Calculated properties

Q: What does r2SCAN+rVV10 give for PbGa$_2$ZrCl$_8$ (P2/m)?
A: The per-atom electron population of the occupied Pb(6s) states is 2.0, the barycentre of the filled part of the Pb 6s band referenced to the valence band edge E$_v$ is -6.96 eV, the per-atom electron population of the occupied Pb(6p) states is 1.2, the per-atom electron population of the occupied Ga(4s) states is 1.9, the barycentre of the filled part of the Ga 4s band referenced to the valence band edge E$_v$ is -2.58 eV and the per-atom electron population of the occupied Ga(4p) states is 0.8.

Q: What does r2SCAN give for TiV4Ru5 (P4/mmm)?
A: The unscreened Drude ħω_p is 4.68 eV, the unscreened plasma energy (minimum over polarisation directions) is 3.94 eV, the lowest-energy plasmon is 10.90 eV, the opaque-surface solar absorptance α$_{sol}$ is 38 %, the visible light transmittance of a 10 nm film is 12 % and the spectral width of the hyperbolic regime is 0.00 eV.

Task: estimate the r2SCAN result for V$_2$Ir$_9$Cu (P4/mmm).
Answer: DOS at E$_F$ with SOC 0.70 per eV per atom and cohesive energy including spin-orbit coupling 6.21 eV atom⁻¹

Task: estimate the r2SCAN result for Ce$_2$EuS$_2$F$_4$ (I4/mmm).
Answer: ε$_2$ at 3 eV excluding the intraband (Drude) term 1.5 and ε$_2$ at 5 eV excluding the intraband (Drude) term 2.7